First-principles data

compound	space group	system	functional	remark	¹⁹⁷Au isotropic hyperfine coupling constant [MHz]	b(¹⁹⁷Au) (A$_∥$ = A$_{iso}$ + 2b) [MHz]
diamond cubic Si	Fd-3m	Au on Si's site next to C on Si's site, charge 0, spin 1/2, about Cs symmetry, nucleus: Au with 1 C at 2.23 Å and 3 Si at 2.47 to 2.52 Å, part of the defect, 2.52 Å from the atom with the most spin	HSE	transition-metal guests' couplings missed their lab check; the orbital term is left out, and may be large	-39.9	16.6
beta-silicon nitride	P6$_3$/m, No. 176	gold interstitial defect (Au$_{\mathrm{i}}$), charge -2, spin 1/2, about Cs symmetry, nucleus: Au with 4 Si at 2.54 to 2.68 Å and 7 N at 2.65 to 2.88 Å, part of the defect, 2.68 Å from the atom with the most spin	r²SCAN on HSE06 geometries	transition-metal guests' couplings missed their lab check; this charge is never the stable one	246	2.46